Simulation summary

| Compound | Symmetry | Case | Method | Remark | Result | observed |
|---|---|---|---|---|---|---|
| In4Se3S | Pm-3m | - | DFT (PBEsol) | without LO-TO splitting | maximum zone-center phonon frequency (no LO-TO splitting) 155 1/cm | - |
| Cd5ZnTe6 | P31m | under biaxial strain of +1% in the (0001) plane | PET-MAD-S 1.6 (machine-learned potential) | - | E_strain 1.364 meV per atom; mean in-plane stress σ∥ (positive = tensile) 0.657 GPa | - |
| vacancy-ordered double perovskite caesium hexachloromolybdate(IV) | Fm-3m | - | DFT (PBE) | - | elastic modulus C44 5.35 GPa; maximum site-projected spin moment 1.606 Bohr magnetons; Poisson's ratio (Voigt–Reuss–Hill average) 0.316; polycrystalline longitudinal sound velocity 2.120 km s⁻¹; transverse acoustic velocity vT in polycrystalline form 1.099 km s⁻¹; Debye temperature from elastic wave velocities 114.7 K | - |
| Li2NaF3 | P2/m | (010) biaxial strain, ε∥ = +1%, ε⊥ = 0 | DFT (PBE) | doubtful | hole conductivity effective mass (directional harmonic mean) 2.687 m₀ | - |
| ZnNiLa2S6 | R-3 | under biaxial strain of +3% in the (0001) plane | DFT (LDA) | doubtful: it includes the strain energy of another functional's geometry | E_strain 32.33 meV per atom | - |
| VNb3O8 | C222 | - | DFT (PBEsol) | - | a 5.595 Å; lattice parameter b 8.653 Å; lattice constant c 5.592 Å; calculated density 5.615 g/cm³; average distance from each atom to its closest neighbor 1.965 Å | - |
| InGa2Al3N6 | Cm | +1% uniaxial strain along [001] | DFT (r2SCAN) | - | CBM effective mass 0.24 m₀ | - |
| lithium chloride | P63/mmc | - | DFT (r2SCAN) | - | formation enthalpy -1.96 eV per atom | LiCl (Fm-3m): formation enthalpy = -408.6 kJ/mol, or -2.117 eV/atom (298 K) |
| ZnSrPF | P4/nmm | - | DFT (PBEsol) | - | wavenumber of the lowest-lying optical phonon at the Brillouin zone centre (negative if imaginary) 78.01 1/cm | - |
| MoW2O9 | Cmmm | under biaxial strain of +2% in the (001) plane | PET-MAD-S 1.6 (machine-learned potential) | - | E_strain 15.44 meV per atom; mean in-plane stress σ∥ (positive = tensile) 8.051 GPa | - |
| Pb2Au | I4/mcm | - | AM05 | - | DOS near EF (about ±0.2 eV) 0.370 states/eV per atom | - |
| Pb2BiTaO6 | Pmm2 | - | HSE06@PBE | - | calculated band gap 2.31 eV | - |
| carborundum | C2/m | - | DFT (r2SCAN) | - | ⟨d⟩ from the C site to its 4 NNs 1.801 Å | - |
| B2NAs | P-4m2 | under biaxial strain of +1% in the (110) plane | DFT (PBEsol) | - | E_strain 2.503 meV per atom; mean in-plane stress σ∥ (positive = tensile) 4.381 GPa | - |
| Na2SbNbO6 | P4/mmm | - | DFT (PBEsol) | without LO-TO splitting | maximum zone-center phonon frequency (no LO-TO splitting) 858 1/cm | - |
| Si2N2O | Cmc21 | +1% uniaxial strain along [001] | DFT (PBE) | - | calculated minimum direct band gap 4.845 eV | - |